ωB97M-V/SMD//B3LYP-D4 predicts that the aqueous reaction HF + Si(OH)2(CF3)(OSiH3) → SiH3(OH) + SiF(OH)2(CF3) (undissociated molecules at 1 mol/L in pure water, no explicit solvent) (remark: checked against only a few measurements; the continuum hydrates HF too weakly) has a Gibbs energy of reaction at 25 °C of -20.2 kJ/mol and an electronic energy of reaction of -14.7 kJ/mol.

PBE0-D3(BJ)/SMD//B3LYP-D4 gives the aqueous reaction NH2OH + Si(SiH3)4 → Si(ONH2)(SiH3)3 + SiH4 (undissociated molecules at 1 mol/L in pure water, no explicit solvent) (remark: checked against only a few measurements) a Gibbs energy of reaction at 25 °C of -20.4 kJ/mol.

ωB97M-V/C-PCM//B3LYP-D4 gives H₂O₂ + Ti(OH)(OSiH₃)₃ → Ti(OH)(OOH)(OSiH₃)₂ + SiH₃(OH) (in water) (non-ionized species at 1 mol·L⁻¹ in pure water, solvent not modeled explicitly) (remark: checked against only a few measurements) a Gibbs energy of reaction at 25 °C of 14.9 kJ/mol.

r2SCAN-D4/SMD//B3LYP-D4 predicts that SiF₂(NHSiH₃)₂ + H₂O₂ → SiH₃(NH₂) + SiF₂(OOH)(NHSiH₃) (in water) (non-ionized species at 1 mol·L⁻¹ in pure water, solvent not modeled explicitly) (remark: checked against only a few measurements) has a Gibbs energy of reaction at 25 °C of -7.5 kJ/mol.

r2SCAN-D4/SMD//B3LYP-D4 predicts that S(O)₂(OH)(OOH) + SiH(OSiH₃)₃ → H₂SO₄ + Si(OH)(OSiH₃)₃ (in water) (non-ionized species at 1 mol·L⁻¹ in pure water, solvent not modeled explicitly) (remark: checked against only a few measurements) has a Gibbs energy of reaction at 25 °C of -455.8 kJ/mol.

DLPNO-CCSD(T)/CBS//B3LYP-D4 plus ωB97M-V/SMD solvation gives the solution reaction H₂O₂ + Sn(OH)(CH₃)₂(OSn(OH)₂(CH₃)) → Sn(OH)(CH₃)₂(OOH) + Sn(OH)₃(CH₃) (solvent: water) (non-ionized species at 1 mol·L⁻¹ in pure water, solvent not modeled explicitly) (remark: checked against only a few measurements) a Gibbs energy of reaction at 25 °C of 4.2 kJ/mol.

DLPNO-CCSD(T)/CBS//B3LYP-D4 plus ωB97M-V/SMD solvation predicts that the solution reaction HF + Si(OH)₃(CH₂Si(OH)₃) → Si(OH)₃(CH₃) + SiF(OH)₃ (solvent: water) (non-ionized species at 1 mol·L⁻¹ in pure water, solvent not modeled explicitly) (remark: checked against only a few measurements; the continuum hydrates HF too weakly) has a Gibbs energy of reaction at 25 °C of -129.5 kJ/mol.

r2SCAN-D4/SMD//B3LYP-D4 gives the aqueous reaction Si(OH)3(SiH2CH3) + H2O2 → Si(OH)3(OSiH2CH3) + H2O (undissociated molecules at 1 mol/L in pure water, no explicit solvent) (remark: checked against only a few measurements) a Gibbs energy of reaction at 25 °C of -550.0 kJ/mol.

DLPNO-CCSD(T)/CBS//B3LYP-D4 plus ωB97M-V/SMD solvation predicts that the aqueous reaction HF + H10F2N4Si4 (SMILES F[Si]1(F)N[SiH2]N[SiH2]N[SiH2]N1) → SiF3(NHSiH2NHSiH2NHSiH2NH2) (non-ionized species at 1 mol·L⁻¹ in pure water, solvent not modeled explicitly) (remark: checked against only a few measurements; the continuum hydrates HF too weakly) has a Gibbs energy of reaction at 25 °C of -30.3 kJ/mol.

DLPNO-CCSD(T)/CBS//B3LYP-D4 plus ωB97M-V/SMD solvation gives the reaction between SiF₂(CH₃)(OSiH₃) and H₃PO₄ in aqueous solution giving SiF₂(CH₃)(OP(O)(OH)₂) and SiH₃(OH) (non-ionized species at 1 mol·L⁻¹ in pure water, solvent not modeled explicitly) (remark: checked against only a few measurements) a Gibbs energy of reaction at 25 °C of 18.1 kJ/mol.

ωB97M-V/C-PCM//B3LYP-D4 predicts that the solution reaction H₂O + Si(OH)₃(OSi(OSiH₃)₃) → Si(OH)₄ + Si(OH)(OSiH₃)₃ (solvent: water) (non-ionized species at 1 mol·L⁻¹ in pure water, solvent not modeled explicitly) (remark: checked against only a few measurements) has a Gibbs energy of reaction at 25 °C of 3.4 kJ/mol.

PBE0-D3(BJ)/SMD//B3LYP-D4 gives H₂O₂ + Si(OH)₃(SiH₂SiH₃) → H₂O + Si(OH)₃(OSiH₂SiH₃) (in water) (non-ionized species at 1 mol·L⁻¹ in pure water, solvent not modeled explicitly) (remark: checked against only a few measurements) a Gibbs energy of reaction at 25 °C of -508.2 kJ/mol.